{"compound": "amorphous 4:1:1 indium-gallium-zinc oxide", "system": "13 O atoms (those within 4 Å of the defect) at an O vacancy holding one H (charge +1; as H on metal; the missing O was bonded to 4 In; nearest metals In at 2.1 Å, In at 2.3 Å, In at 2.5 Å, In at 2.6 Å and Ga at 3.3 Å)", "method": "DFT (r2SCAN)", "remark": "not checked against measurements; a learned potential made the glass; without the cell's charged background, about 0.2 eV higher per unit of positive charge", "mean initial-state ΔEB(O 1s) relative to the same atoms with no defect [eV]": 0.18}